Simulation summary

compound; symmetry; method; bulk elastic modulus [GPa]
In2VF6; P21/c, no. 14; r2SCAN+U; 21
ScFe2NiC; P4/mmm; r2SCAN meta-GGA; 156
La2PdScO6; C2/m, no. 12; r2SCAN meta-GGA; 153
ScRh2In; Fm-3m, no. 225; r2SCAN meta-GGA; 166
Y3Al5S12; Ia-3d; r2SCAN meta-GGA; 84
Y2HfTaN4; P2/m, no. 10; r2SCAN meta-GGA; 237
Ca2P2Se6; P21/c, no. 14; r2SCAN meta-GGA; 34
BiVSe2; C2, no. 5; r2SCAN meta-GGA; 63
MgMn2V4O12; C2; r2SCAN+U; 83
TiTaCo; Fmmm; r2SCAN meta-GGA; 185
ZrRuSb; F-43m; r2SCAN meta-GGA; 148
Sc6GaSb2; P-62m; r2SCAN meta-GGA; 76
La2Rh3CuP4; P-4m2; r2SCAN meta-GGA; 146
Ca3Sc2TaN6; C2/m; r2SCAN meta-GGA; 169
La3AuS6; P-1, no. 2; r2SCAN+rVV10; 60
Y8GeSe3S3; R-3m; r2SCAN meta-GGA; 78
C12H17NOZn; P-1, no. 2; r2SCAN+rVV10; 11
Mg5PtAu4; P4/mmm, no. 123; r2SCAN meta-GGA; 99
SrCa8Sb6; R-3, no. 148; r2SCAN+rVV10; 34
BaSr2CaS4; P2/m; r2SCAN+rVV10; 54
RbAmO2(CO3); P63/mmc; r2SCAN meta-GGA; 35
Y2ScZn2; P4/mbm; r2SCAN meta-GGA; 64
Zr3PdPt2Zn2In; Amm2; r2SCAN meta-GGA; 149
HfPd12In3; P4/mmm, no. 123; r2SCAN meta-GGA; 166